DFT results

r2SCAN gives tetragonal ordered Ba0.75Ca0.25B6 in P4/mmm a small-sphere absorption in water over the 400–700 nm range of 4.8 μm²/μm³ and a small-sphere absorption in water over the 700–1350 nm range of 0.11 μm²/μm³. r2SCAN predicts that rhombohedral La3ZrAl8 in R3m has a small-sphere absorption in water over the 400–700 nm range of 11 μm²/μm³ and a small-sphere absorption in water over the 700–1350 nm range of 3.7 μm²/μm³. r2SCAN gives Zn3Al in P4/mmm a small-sphere absorption in water over the 400–700 nm range of 6.2 μm²/μm³ and a small-sphere absorption in water over the 700–1350 nm range of 0.48 μm²/μm³. r2SCAN predicts that Ta5Ga2Al in I4/mcm has a small-sphere absorption in water over the 400–700 nm range of 11 μm²/μm³ and a small-sphere absorption in water over the 700–1350 nm range of 4.6 μm²/μm³.